Simulation summary

Ti2Co4Ga3 (space group P-3m1, trigonal) was studied in DFT-r2SCAN, where its absorptive part of the interband relative permittivity at 0.5 eV equals 27, its absorptive part of the interband relative permittivity at 0.75 eV equals 17, its absorptive part of the interband relative permittivity at 1 eV equals 24, its absorptive part of the interband relative permittivity at 1.25 eV equals 24, its absorptive part of the interband relative permittivity at 1.5 eV equals 17 and its absorptive part of the interband relative permittivity at 2 eV equals 25.

Within DFT-r2SCAN, MoFeNi2 (space group I4/mmm, tetragonal) is found to have an absorptive part of the interband relative permittivity at 0.5 eV of 81, an absorptive part of the interband relative permittivity at 0.75 eV of 57, an absorptive part of the interband relative permittivity at 1 eV of 42, an absorptive part of the interband relative permittivity at 1.25 eV of 33, an absorptive part of the interband relative permittivity at 1.5 eV of 34 and an absorptive part of the interband relative permittivity at 2 eV of 33.